Simulation summary

amorphous Si₃N₄ terminated with 4.3 F atoms and 4.3 NH groups per nm², etch step (*N)3SiF + F2(g) → (*N)2SiF2 + *NF (F2 breaking the Si-N back bond), at the Si that starts bonded to F at 1.58, N at 1.73, N at 1.77 and N at 1.80 Å, whose 1.80 Å bond breaks, 1.16 nm² cell; HSE06-D3(BJ)//r2SCAN+rVV10 (remark: its edge-sharing tetrahedra may be unusually reactive; one patch of a glass that a learned potential made; one site of one small amorphous model; the surface is metastable, as it has a lower form); theoretical electronic band gap of the thin slab model at the end of the step, including surface states, with any evolved gas removed: 4.81 eV; vacuum-referenced energy of the slab's highest occupied state after reaction and desorption of any volatile product: -7.11 eV; E_LUMO of the reacted slab (E_vac = 0, any gas product removed): -2.31 eV
Si(111), with one H on each top Si atom, etch step (*Si)GeCl3 + H2O(g) → *SiH + GeCl3(OH)(g) (H2O breaking the last Ge-Si back bond), 1.15 nm² cell; r2SCAN+rVV10 (remark: its k-points omit Γ, so the gap may be too wide); theoretical E_gap (thin slab, incl. surface states, before reaction): 1.43 eV; theoretical thin-slab bandgap (transition state, surface states included): 1.03 eV; theoretical electronic band gap of the thin slab model at the end of the step, including surface states, with any evolved gas removed: 1.43 eV